- V7(PO4)6 [#2]: r2SCAN+U net magnetic moment μ 0.00 μB per atom
- CsTlO2 [#166]: vdW-DF-cx net magnetic moment μ 0.00 μB per atom
- Cd2Sn3O8 [#12]: DFT (r2SCAN) volume per atom 13.6 Å^3/atom
- orthorhombic perovskite ScVO3: a search for hops corrected in HSE06 (with a learned potential, which alone relaxed some or all structures) HSE06-calculated migration energy Em for 3D diffusion of H_i 0.793 eV